Calculated properties

dissociative electron attachment to gas-phase NHBr2 yielding Br⁻ and NHBr | B2GP-PLYP-D3(BJ)//ωB97X-D3(BJ) (remark: not checked against measurements) | thermodynamic threshold energy at 0 K -1.64 eV
bare NiSi(010), in the setting Pnma, whose b is the shortest axis, Cl atom (bonded to Mo, and to Ni of the surface) of intact adsorbed MoO2Cl2, coverage 0.89 per nm² | PBEsol ΔSCF on r2SCAN+rVV10 geometries (remark: not checked against measurements; the thin slab distorts; the surface is metastable, as it has a lower form) | Cl 2p3/2 binding energy shift relative to Cl bonded to Mo in gas-phase MoO2Cl2 (work function of the adsorbate-free surface added) -3.15 eV
the gas-phase reaction CH3NHCCH → CHCNH + CH3 | rev-vdW-DF2//PBE0-D3(BJ) | Δ_rH(298 K) 264.6 kJ/mol
CF3C(O)2CC(CF3)O* → CF3C(O)CC(CF3)O* + O* on Rh(211) | rev-vdW-DF2 (remark: this method missed its lab check) | energy barrier for the surface reaction from the adsorbed initial state 0.37 eV
a (100) superlattice of rutile TiO2 and ZrO2, 3 and 1 cation planes in turn, stress-free, space group P2, the ideal rutile cell's axes | r2SCAN+rVV10 (remark: not checked against measurements; undoped rutile TiO2 comes out much too soft) | average polar displacement of Ti along a 0.000 Å | mean polar off-centring of titanium along the b axis 0.000 Å | mean polar off-centring of titanium along the c axis 0.127 Å
alpha-quartz SiO2 [P3221], Al on Si's site next to F on O's site, charge -1, spin 1/2, about C1 symmetry, nucleus: O with 2 Si at 1.60 to 1.63 Å, 1.63 Å from the atom with the most spin | PBEsol on HSE06 geometries (remark: this charge is never the stable one) | ¹⁷O isotropic hyperfine coupling constant -44.7 MHz | anisotropic part b of the ¹⁷O hyperfine interaction (A∥ = a_iso + 2b) -4.93 MHz | ¹⁷O C_Q -5.20 MHz | spin density integrated over the atom's Voronoi cell 0.035 electrons
the reaction CH2NH* → CHNH* + H* on Pt(111) | optB88-vdW//rev-vdW-DF2 (remark: not checked against measurements) | energy of reaction with all species adsorbed separately -0.16 eV
ZnO:Ca (33.3 cat%), layered hexagonal structure with the layers fixed flat, fully relaxed, single Zn32Ca16O48 SQS | r2SCAN+rVV10 | Zn effective coordination number 4.2 | average bond distance of Zn to its bonded neighbors 2.037 Å | Ca effective coordination number 4.8 | average bond distance of Ca to its bonded neighbors 2.244 Å | O effective coordination number 4.2 | average bond distance of O to its bonded neighbors 2.094 Å
Pt2Si [No. 139] | GGA-PBEsol | a-axis lattice constant 3.930 Å | cell parameter along the c axis 5.944 Å [experimental value: a = 3.933, c = 5.91 Å (α, ZrH2 type, at 34 at.% Si)]
gaseous CH3NHCH2CH2N(CH3)CH3, 10 Pa in 100 Pa of N2 | unimolecular rate theory on r2SCAN-D4//PBE0-D3(BJ) (remark: the same calculation in ωB97M-V missed its lab check on main-group rates) | log10 of an upper bound on the total one-step unimolecular decomposition rate in s⁻¹ at 100 °C -16.6 | log10 of an upper bound on the total one-step unimolecular decomposition rate in s⁻¹ at 200 °C -8.7 | log10 of an upper bound on the total one-step unimolecular decomposition rate in s⁻¹ at 300 °C -3.5 | log10 of an upper bound on the total one-step unimolecular decomposition rate in s⁻¹ at 400 °C 0.1 | minimum possible temperature for the overall single-step unimolecular decomposition rate to reach 0.01 s⁻¹ 340 °C
amorphous InGaZnO4 (cooled at 3 K/ps), Ga atom (bonded to 4 O; 3.83 Å from the defect) at interstitial H (charge -1; as H on metal; nearest metals Ga at 1.7 Å, Zn at 1.8 Å, Ga at 2.5 Å, In at 2.9 Å and In at 3.2 Å) | r²SCAN (remark: not checked against measurements; a learned potential made the glass; usually not the lowest form at this charge; without the cell's charged background, about 0.2 eV higher per unit of positive charge; with the core hole its sign may differ) | Ga 1s binding energy shift in the initial-state approximation, relative to the Ga mean in the pristine film -0.27 eV | initial-state Ga 1s core-level binding energy shift relative to the same atom in the defect-free structure -0.27 eV
gaseous PH2(OH)⁺, doublet, cation of: hydroxyphosphine | ωB97X-D3(BJ) | center-to-ligand P-H separation 1.410 Å | r(P-O) 1.559 Å | ∠H–P–H 111 degrees | min ∠H-P-O 105 degrees | largest hydrogen–phosphorus–oxygen bond angle 112 degrees
wurtzite GaN, point defect Ru_{i} | r2SCAN with HSE06 band edges (remark: a lower state may be missing; less sure for a partly filled d or f shell; a charge may not be stable; an unsure finite-size correction; the host's gap may be too narrow) | trap level E_t − E_v (2+/3+) 0.15 eV | trap depth E_c − E_t (2+/3+) 3.06 eV
gaseous HfCl3(SMe)⁻, doublet, anion of: trichloro(methanethiolato)hafnium | ωB97X-D3(BJ) | charge on the Hf atom from Hirshfeld population analysis (HPA) 0.32 e | partial charge per Cl atom (Hirshfeld) -0.34 e | Hirshfeld charge on the methanethiolato ligand -0.31 e | Hirshfeld N_α − N_β for the Hf atom 0.80 | per-atom Cl Hirshfeld spin population 0.04 | Hirshfeld spin population on the methanethiolato ligand 0.09
gas-phase dissociative ionization e⁻ + Te(SiMe3)Cl → Te(SiMe3) + Cl⁺ + 2 e⁻ | CCSD(T)//ωB97X-D3(BJ) (remark: not checked against measurements) | thermodynamic threshold energy at 0 K 15.46 eV
H-covered Si(001)-(2×1) with rebonded SB step edges, apart from the reacting sites, reaction Ge2H6(g) → GeH3* + GeH3* (dissociative adsorption; GeH3 goes to the Ge atom and GeH3 to the Si atom) at two neighbouring rebonded atoms at a step's foot (bare Si and bare Ge), 4.73 nm² slab cell | HSE06-D3(BJ)//r2SCAN+rVV10 (remark: r2SCAN+rVV10 missed its lab check on barriers) | activation barrier relative to the adsorbed state 0.56 eV | transition-state energy relative to the separated reactants -0.25 eV
amorphous InGaZnO_x (In/Ga/Zn molar ratio 2/1/2), Ga atom (bonded to 4 O at 1.83 to 1.91 Å), defect-free quenched configuration #1 | r2SCAN with semicore states (remark: such values missed their lab check; a learned potential made the glass; the sign means little, as η is near 1) | ⁷¹Ga quadrupole coupling C_Q (eQV_zz/h) -16.0 MHz
pre-reaction complex of the gas-phase oxidative addition Co(CO)3 + NH3 → CoH(NH2)(CO)3, doublet spin state | r2SCAN-D4//ωB97X-D3(BJ) (remark: not checked against measurements) | H(298 K) − ΣH(free reactants, 298 K) -89.5 kJ/mol
isolated system of two neutral krypton atoms, lowest unrestricted SCF solution located | scalar-relativistic r2SCAN | net number of unpaired electrons at 1.4 Å 0.00 | net number of unpaired electrons at 1.5 Å 2 | net number of unpaired electrons at 1.6 Å 0.00 | net number of unpaired electrons at 1.8 Å 0.00 | net number of unpaired electrons at 2 Å 0.00 | net number of unpaired electrons at 2.2 Å 0.00
amorphous RuSi, melt-quenched | r2SCAN on PBEsol geometries (remark: a learned potential made the glass) | density of states at the Fermi level 0.40 states/(eV atom) | energy above the Pm-3m crystal 0.248 eV/atom
N interstitial impurity inside a free-standing trigonal-prismatic (2H) WS2 monolayer | rev-vdW-DF2 (remark: the same atoms are lower as another defect; not checked against measurements) | binding energy of the free neutral atom to the sheet (positive if bound) 1.58 eV
amorphous HfO2 with 6.7 OH per nm², then modified (OH replaced by Cl: 0.8 per nm²), recoil ejection of Cl from the surface, kick along the outward normal to the Cl atom, which has 1 Cl-Hf bond to the surface and is outermost, 1.19 nm² cell at 0 K | r2SCAN molecular dynamics (remark: not checked against measurements; the fragment may still share charge with the slab where its flight was stopped; a learned potential made the glass) | threshold energy for recoil ejection 6.27 eV | ratio of the threshold recoil energy T_th to the fixed-atom removal energy E_rem 1.09
CoCp2 adsorbed on TiN(111), with a full layer of O in the places of the next N, intact molecule, surface coverage 1.08 nm^-2 | r2SCAN+rVV10 (remark: not checked against measurements; an idealized termination) | adsorption energy, defined as E(adsorbate/surface) − E(surface) − E(free adsorbate) -1.56 eV
bare W(110) vs. amorphous Si3N4 (4.3 nm⁻² NH2, 4.3 nm⁻² NH), initial uptake of Mo(CO)6 after the inhibitor methanesulfonic acid (100 Pa; a full layer wherever it stays), P_prec = 10 Pa | transition-state theory on r2SCAN+rVV10 (no better than guessing on published processes) (remark: this method missed its lab check on sticking probabilities; first steps on ideal surfaces, not a film's selectivity; one patch of a glass that a learned potential made; the slab has a lower form; this approach missed its lab check on selectivity; uptake on Si3N4 may be too high; uptake on W(110) may be too low) | lg of the substrate-to-substrate uptake rate ratio, W(110) divided by Si3N4, T = 150 °C -3.9 | lg of the substrate-to-substrate uptake rate ratio, W(110) divided by Si3N4, T = 250 °C -3.7